Simulation summary

Sc<sub>2</sub>CuSi<sub>3</sub> [Fmmm]
functional: r2SCAN
heat of formation: -0.65 eV atom⁻¹

AgMgF3 [R-3c]
functional: r²SCAN+rVV10
heat of formation: -2.82 eV atom⁻¹

cubic perovskite barium titanate
functional: r2SCAN
heat of formation: -3.40 eV atom⁻¹
measured: BaTiO3 (α): formation enthalpy = -1651.8 kJ/mol (298 K)

ScInTe<sub>3</sub> [C2/m]
functional: r²SCAN+rVV10
heat of formation: -0.87 eV atom⁻¹